Computed values

When a substitutional iron impurity at the palladium site in PdSiS3 (C2/m, #12) (1/6 substitution) is calculated with rVV10, the net spin moment of the cell is 2 μB and the largest spin moment on one atom is 1.863 μB. When a substitutional magnesium impurity at the copper site in Cu2SnTe3 (Cm, #8) (1/10 substitution) is calculated with MS1 (remark: doubtful: it includes the strain energy of another functional's geometry), the substitution energy is -1.00 eV. When the (101) surface of Sr2Cu (I4/mcm, #140) (film thickness 10.3 Å) is calculated with rev-vdW-DF2, the work function is 2.59 eV. We ran BLYP on the (101) surface of VMo4GeSi2 (I4/mcm, #140) (film thickness 10.8 Å) and found that its density of states within about 0.2 eV of the Fermi level is 0.822 states/eV per atom. When Rh substituting for Pt in Pt2Si3 (P63/mmc) (25% Rh) is calculated with r2SCAN, the lattice constant a is 3.864 Å, the lattice constant c is 12.09 Å, the mean distance from the doped site to its 8 nearest neighbours is 2.495 Å and the change in volume per atom is -1.643 %. We ran r2SCAN+rVV10 on a two-dimensional (2D) nanosheet of Ge2BiSb3Te8 (Pm, #6) (1-layer slab) and found that its mean distance to the nearest neighbour is 2.951 Å, its height between the outermost atoms is 11.16 Å, its lattice constant a is 4.239 Å and its lattice constant b is 7.347 Å. We ran r2SCAN+rVV10 on a neutral cobalt-on-titanium antisite in ScTi2Co3 (P4/mmm, #123) (pure-element reservoirs, 24-atom supercell) and found that its formation energy is 1.50 eV. When ScRhSi3 (Cmmm) is calculated with TM, the density of states within about 0.4 eV of the Fermi level is 0.448 states/eV per atom.